formula	space group	system	method	calculated band gap [eV]
La₄CuIn₃	Pmm2, no. 25	uniaxially strained by -1% along [010]	DFT-HSE06	0.0
LuBiO3	R-3	-	DFT-r2SCAN	3.0
LaCoAs	I4₁md, no. 109	at the lattice parameters of LaRhAs	DFT (LDA)	0.0
ordered RbCuSe₀.₅Te₀.₅	P-6m2, no. 187	-	HSEsol	0.7
MoPt₂Au	P4/mmm, no. 123	-	HSE12s	0.0
Ba₂CaMoO₆	C2/m, no. 12	-	DFT-HSE06	3.6
PbCd2SSe2	P3m1	-	DFT-r2SCAN	0.6
GeSiN2O	Cm	+1% biaxial strain in the (001) plane	PBE0	6.0
ReCu4In	F-43m	-	DFT-HSE06	0.0
Sr₂PbS₃	P-3m1, no. 164	-	DSH	3.2
ordered SnS₀.₅Te₀.₅	Cm, no. 8	-	DFT-PBEsol	0.0
CoPdSi	F-43m, no. 216	-	DFT (LDA)	0.0